{"compound": "Mg3IrCu", "space_group": "Cmcm", "system": "(100) surface, 6.7 Å film", "method": "DFT-HSE06", "remark": "doubtful: it includes the strain energy of another functional's geometry", "surface energy σ [J/m^2]": 1.2}
{"compound": "orthorhombic Ti₃Sn(110) slab", "system": "15.0 Å thick layer", "method": "DFT-PBEsol", "surface energy σ [J/m^2]": 1.8}